{"compound": "beryllium-doped GaAs with a dopant concentration of 10^18.16 cm⁻³, grown at 600 °C and anion share 0.7", "method": "VASP (PBEsol with hybrid band edges)", "log₁₀ of the free-hole density nh in cm⁻³": 18.16, "acceptor level measured from the valence-band edge [eV]": 0.0202, "log10 of the number of compensating elementary charges per cm³": 14.53, "supersaturation Δμ [eV]": -0.589}
{"compound": "4H-SiC crystal grown in hydrogen (10^−1 bar, 1950 °C, anion share 1) with Al incorporated at 10^17.5 cm⁻³", "method": "VASP (PBEsol)", "remark": "hydrogen from H2 or its compound with the anion, whichever gives it the lower chemical potential", "log₁₀ of the free-hole density nh in cm⁻³": 17.09, "log10 of the number of compensating elementary charges per cm³": 14.11, "supersaturation Δμ [eV]": -1.80}
{"compound": "SnSe, doped with 10^19.6 cm⁻³ Na, grown at 700 °C with anion share 1", "method": "Our DFT code (r²SCAN)", "log₁₀ of the free-hole density nh in cm⁻³": 20.41, "acceptor level measured from the valence-band edge [eV]": 0.00104, "log10 of the number of compensating elementary charges per cm³": 15.81, "supersaturation Δμ [eV]": -0.308}
{"compound": "ZnTe, doped with 10^16.9 cm⁻³ P, grown at 1000 °C with anion share 0.3", "method": "VASP (PBEsol with hybrid band edges)", "log₁₀ of the free-hole density nh in cm⁻³": 17.27, "log10 of the number of compensating elementary charges per cm³": 14.77}
{"compound": "lithium-doped SnS with a dopant concentration of 10^19.6 cm⁻³, grown at 500 °C and anion share 0.8", "method": "Our DFT code (r²SCAN)", "log₁₀ of the free-hole density nh in cm⁻³": 19.98, "acceptor level measured from the valence-band edge [eV]": 0.00141, "log10 of the solubility limit in cm⁻³": 20.46, "supersaturation Δμ [eV]": -0.264}
{"compound": "niobium-doped WS₂ with a dopant concentration of 10^20.4 cm⁻³, grown at 1000 °C and anion share 0.85", "method": "VASP (PBEsol)", "log₁₀ of the free-hole density nh in cm⁻³": 20.40, "supersaturation Δμ [eV]": -0.356}
{"compound": "tantalum-doped WSe₂ with a dopant concentration of 10^19.4 cm⁻³, grown at 1000 °C and anion share 0.1", "method": "VASP (PBEsol with hybrid band edges)", "log₁₀ of the free-hole density nh in cm⁻³": 18.40, "acceptor level measured from the valence-band edge [eV]": 0.158, "supersaturation Δμ [eV]": -0.801}
{"compound": "zinc-doped GaSe with a dopant concentration of 10^17.5 cm⁻³, grown at 900 °C and anion share 1", "method": "VASP (PBEsol)", "log₁₀ of the free-hole density nh in cm⁻³": 17.15, "supersaturation Δμ [eV]": -0.290}
{"compound": "as-grown Ge:Ga (Ga concentration 10^20.1 cm⁻³, growth at 650 °C)", "method": "HSE (25% exact exchange in Si, 33% in Ge) defect energies with mass action", "log₁₀ of the free-hole density nh in cm⁻³": 20.10, "log10 of the solubility limit in cm⁻³": 20.51, "supersaturation Δμ [eV]": -0.252}
{"compound": "GaP grown in a hydrogen ambient (10^−2 bar, 1000 °C, anion share 0.3) with Zn at a doping level of 10^17.6 cm⁻³ and given a post-growth anneal at 500 °C", "method": "Our DFT code (r²SCAN)", "log₁₀ of the free-hole density nh in cm⁻³": 17.53, "acceptor level measured from the valence-band edge [eV]": 0.0431, "supersaturation Δμ [eV]": -1.21}
{"compound": "GaAs grown in a hydrogen ambient (10^−1 bar, 580 °C, anion share 0.35) with Mg at a doping level of 10^16.85 cm⁻³ and given a post-growth anneal at 550 °C", "method": "HSE (33% exact exchange) defect energies in mass action", "log₁₀ of the free-hole density nh in cm⁻³": 16.83, "supersaturation Δμ [eV]": -0.313}
{"compound": "phosphorus-doped ZnTe with a dopant concentration of 10^16.6 cm⁻³, grown at 700 °C and anion share 1", "method": "VASP (PBEsol)", "log₁₀ of the free-hole density nh in cm⁻³": 18.79, "acceptor level measured from the valence-band edge [eV]": 0.0447, "log10 of the number of compensating elementary charges per cm³": 12.33, "supersaturation Δμ [eV]": -0.506}